indium sulfide bromide (space group Pmn2_1) by DD-RSH-CAM with spin-orbit coupling → computed band gap 3.62 eV
magnesium ferrite (space group Cmcm) by DFT-HSE06 → net spin moment 0.00 Bohr magnetons per atom [experiment: MgFe2O4 (spinel, Fd-3m): saturation moment per atom = 0.157 μB (extrapolated to 0 K)]
Janus PtSeS (space group P3m1) by DFT-HSE06 → computed band gap 0.00 eV
Ce4ZrO10 (space group R-3m) by DFT-r2SCAN → net spin moment 0.00 Bohr magnetons per atom
Zr3Te4I4 (space group P3m1) by r2SCAN+D4 → E_f -0.97 eV per atom
Zr3Pt3In2Te (space group Imm2) by DFT-PBE → net spin moment 0.00 Bohr magnetons per atom
CoB2O3F2 (space group Cm) by r2SCAN+rVV10 → maximum atomic magnetic moment μ_max 2.54 μB, μ_0M 0.00 T, E(lowest non-FM order) − E(FM) -1 meV per magnetic atom
yttrium metaborate (space group Cc) by DFT-r2SCAN → volume 8.1 Å3/atom